1. CuAsTe2 (space group R-3m): GGA-PBEsol volume 22.2 Å³ per atom